compound	space group	case	theory	remark	ΔE_f [eV atom⁻¹]	expt.
PdCo3Si8	Cmmm	-	DFT-LDA	-	-0.55	-
GeSnC	P3m1	-	GGA-PBEsol	-	0.62	-
CoNi3Si4	Pm	-	GGA-PBE	-	-0.52	-
RuCoAl2	I4mm	-	GGA-PBEsol	-	-0.63	-
Mg2ZrHfS6	R3	-	r2SCAN meta-GGA	doubtful: it includes the strain energy of another functional's geometry	-1.74	-
Re2Pt2SnSb	R3m	-	GGA-PBEsol	-	0.62	-
PbSiGe2	P-4m2	-	GGA-PBE	-	0.21	-
SrSiCO	P3m1	-	r2SCAN meta-GGA	doubtful: it includes the strain energy of another functional's geometry	0.05	-
ZrTiGeSi3	C2	-	PET-OMat-S (machine-learned potential)	-	-0.49	-
SrCaZr2O6	P4/mmm	-	GGA-PBE	-	-3.21	-
GaScN2	C2/m	-	PET-OMAD-S (machine-learned potential)	-	-1.09	-
TaSiC2	R3m	-	PET-OMat-S (machine-learned potential)	-	0.06	-
BaAg2S2	P-3m1	-	GGA-PBEsol	-	-0.90	-
Mo3Se5S	-	two-dimensional structure	GGA-PBE	-	-0.72	-
Cu12Sn3Sb	Pmm2	-	GGA-PBE	-	0.02	-
Fe2IrNi3B6	Amm2	-	GGA-PBEsol	-	-0.32	-
19H-SiC	P3m1	-	r2SCAN meta-GGA	doubtful: it includes the strain energy of another functional's geometry	-0.36	SiC (3C, F-43m): formation enthalpy -62.7 kJ/mol (298 K)
TaNb4C5	R-3m	-	GGA-PBE	-	-0.62	-
MgSn2CoO4	Pm	-	GGA-PBEsol	-	-1.31	-
Li3Os3PdO8	R-3m	-	DFT-LDA	doubtful: it includes the strain energy of another functional's geometry	-1.20	-
Pb2TiHfO6	P4mm	-	vdW-DF-C09	-	-2.72	-
Ag3Bi	Pm-3m	-	r2SCAN meta-GGA	-	0.10	-
Ru3Sb	Pmmn	-	GGA-PBE	doubtful: it includes the strain energy of another functional's geometry	0.20	-
AgLi	P4/mmm	-	DFT-LDA	-	-0.22	-